DFT results

HSE06 ΔSCF on r2SCAN geometries predicts that an O atom (neighbours In at 2.08 Å (which has 5 O), In at 2.09 Å (4 O), In at 2.18 Å (6 O); 2.61 Å from the defect) at an O vacancy (charge 0; the missing O was bonded to 3 In and 1 Zn; nearest metals In at 1.7 Å, Zn at 1.9 Å, In at 2.5 Å, In at 2.6 Å and In at 3.2 Å) in amorphous In-Ga-Zn oxide (In:Ga:Zn = 2:1:3) (remark: not checked against measurements; a learned potential made the glass; includes a lasting rearrangement of the glass) has a core-level O 1s binding-energy shift (relative to its element's mean in the defect-free film) of -1.15 eV.